DFT results

- NiGeF6 [R-3], at 300 K: r²SCAN+U cutoff frequency for 50% of the phonon heat transport 70 cm⁻¹, cutoff frequency for 90% of the phonon heat transport 154 cm⁻¹